BaSrTi2O6 (R3m), P substituting for O (5-fold site), 1 in 18; PBEsol+U (remark: doubtful); total magnetic moment per cell 0.200 μ_B; maximum atom-resolved spin moment 0.065 μ_B
chalcopyrite silver aluminum sulfide, germanium-for-aluminum substitution, site fraction 1/8; r2SCAN meta-GGA; total magnetic moment per cell 0.998 μ_B; maximum atom-resolved spin moment 0.182 μ_B
LiGaS2 (P-3m1), P substituting for S, 1 in 18; DFT (PBEsol) (remark: doubtful: the moment doesn't fit the electron count, so bands are partly filled on this k-mesh); total magnetic moment per cell 0.770 μ_B; maximum atom-resolved spin moment 0.128 μ_B
calcite-type chromium borate, phosphorus-for-oxygen substitution, site fraction 1/24; r2SCAN meta-GGA; total magnetic moment per cell 23 μ_B; maximum atom-resolved spin moment 2.921 μ_B
scandium aluminate (No. 161), neutral scandium vacancy defect, 40-site supercell; r2SCAN meta-GGA; total magnetic moment per cell 3 μ_B; maximum atom-resolved spin moment 0.508 μ_B
lithium hexafluoroarsenate (No. 148), silicon-for-arsenic substitution, site fraction 1/4; r2SCAN meta-GGA; total magnetic moment per cell 1 μ_B; maximum atom-resolved spin moment 0.153 μ_B
GaAl₂N₃ (No. 156), neutral nitrogen vacancy defect (site 3 of 6), 48-site supercell; PBE+D3(BJ) (remark: doubtful: the moment doesn't fit the electron count, so bands are partly filled on this k-mesh); total magnetic moment per cell 0.501 μ_B; maximum atom-resolved spin moment 0.141 μ_B
Li₂CrF₆ (No. 136), iron-for-chromium substitution, site fraction 1/4; WC; total magnetic moment per cell 10 μ_B; maximum atom-resolved spin moment 3.533 μ_B
In₂AlGaSSe₃ (No. 156), germanium-for-aluminum substitution, site fraction 1/4; HSE06 hybrid DFT (remark: doubtful); total magnetic moment per cell 0.500 μ_B; maximum atom-resolved spin moment 0.090 μ_B
HfZr₂TiO₈ (No. 35), neutral oxygen vacancy defect (site 2 of 4), 24-site supercell; r2SCAN meta-GGA; total magnetic moment per cell 0.000 μ_B; maximum atom-resolved spin moment 0.001 μ_B
moganite (silica), nitrogen-for-oxygen substitution (site 2 of 3), 8.33% N-doped; SCAN; total magnetic moment per cell 1 μ_B; maximum atom-resolved spin moment 0.594 μ_B
Hf₂ZrSe₆ (No. 164), tantalum-for-zirconium substitution, site fraction 1/4; PBE+D3(BJ) (remark: doubtful); total magnetic moment per cell 0.103 μ_B; maximum atom-resolved spin moment 0.031 μ_B
Sn2S3Se (Pmc21), P substituting for Se, 1 in 4; PBE+D3(BJ); total magnetic moment per cell 0.929 μ_B; maximum atom-resolved spin moment 0.185 μ_B
B1 magnesium sulfide, arsenic-for-sulfur substitution, 3.7% As-doped; DFT-LDA; total magnetic moment per cell 1 μ_B; maximum atom-resolved spin moment 0.348 μ_B
CrAsBr (No. 160), silicon-for-arsenic substitution (site 2 of 2), 25% Si-doped; optB88-vdW+U; total magnetic moment per cell 11.09 μ_B; maximum atom-resolved spin moment 3.263 μ_B
CdZn5O6 (P3m1), Fe substituting for Zn (site 2 of 5), 1 in 20; r2SCAN meta-GGA (remark: doubtful: the moment doesn't fit the electron count, so bands are partly filled on this k-mesh); total magnetic moment per cell 4.875 μ_B; maximum atom-resolved spin moment 3.647 μ_B
thallium hexafluorophosphate (No. 166), lead-for-thallium substitution, site fraction 1/4; rev-vdW-DF2; total magnetic moment per cell 1 μ_B; maximum atom-resolved spin moment 0.376 μ_B
rhombohedral aluminum carbide, neutral carbon vacancy defect (6-fold site), 28-atom supercell at -1.5% (0001) epitaxial strain; HSE06 hybrid DFT (remark: doubtful); total magnetic moment per cell 0.250 μ_B; maximum atom-resolved spin moment 0.005 μ_B
AlPS₂Se₂ (No. 81), neutral interstitial phosphorus, 24-site supercell; PBEsol+D3 (remark: doubtful); total magnetic moment per cell 0.008 μ_B; maximum atom-resolved spin moment 0.001 μ_B
Al6PAs3Sb2 (P1), S substituting for As (site 3 of 3), 1 in 6; PBEsol0 (remark: doubtful); total magnetic moment per cell 0.005 μ_B; maximum atom-resolved spin moment 0.004 μ_B
α-quartz germanium dioxide (No. 154), neutral germanium vacancy defect, 27-site supercell; DFT-LDA; total magnetic moment per cell 4 μ_B; maximum atom-resolved spin moment 0.824 μ_B
alumina (No. 160), lead-for-aluminum substitution (6-fold site), site fraction 1/14; DFT (PBEsol); total magnetic moment per cell 0.926 μ_B; maximum atom-resolved spin moment 0.151 μ_B
GeSi₂N₄ (No. 6), carbon-for-nitrogen substitution (site 3 of 8), 12.5% C-doped; r2SCAN+D3(BJ); total magnetic moment per cell 1 μ_B; maximum atom-resolved spin moment 0.244 μ_B
SnGe₃Si₂N₈ (No. 44), boron-for-silicon substitution, site fraction 1/4; DFT (PBEsol); total magnetic moment per cell 1 μ_B; maximum atom-resolved spin moment 0.219 μ_B
ordered ZnS₀.₅Se₀.₅ (No. 160), indium-for-zinc substitution (next to 3 S and 1 Se), site fraction 1/14; DFT-LDA (remark: doubtful: the moment doesn't fit the electron count, so bands are partly filled on this k-mesh); total magnetic moment per cell 0.780 μ_B; maximum atom-resolved spin moment 0.231 μ_B
Mg6CdZnO8 (P4/mmm), P substituting for O (next to 6 Mg), 1 in 16; DFT (PBEsol) (remark: doubtful); total magnetic moment per cell 0.462 μ_B; maximum atom-resolved spin moment 0.148 μ_B
beta-Si3N4 (P63/m), neutral N interstitial, 28-atom cell; optB86b-vdW; total magnetic moment per cell 1 μ_B; maximum atom-resolved spin moment 0.466 μ_B
Ti2CO2 (I-4m2), As substituting for C, 1 in 5; PBEsol+U (remark: doubtful); total magnetic moment per cell 0.343 μ_B; maximum atom-resolved spin moment 0.026 μ_B
cesium hexafluoroplatinate(IV) (No. 225), oxygen-for-fluorine substitution, 4.17% O-doped; WC; total magnetic moment per cell 1 μ_B; maximum atom-resolved spin moment 0.506 μ_B
potassium niobate (No. 6), neutral oxygen vacancy defect (6-fold site), 30-site supercell; DFT (PBE) (remark: doubtful); total magnetic moment per cell 0.100 μ_B
Mn₅O₈ (No. 12), iron-for-manganese substitution (site 1 of 3), site fraction 1/10; DFT (PBE) (remark: doubtful: the moment doesn't fit the electron count, so bands are partly filled on this k-mesh); total magnetic moment per cell 1.28 μ_B; maximum atom-resolved spin moment 3.554 μ_B
TaVO₅ (No. 25), nitrogen-for-oxygen substitution (site 3 of 6), 10% N-doped; r2SCAN meta-GGA; total magnetic moment per cell 1 μ_B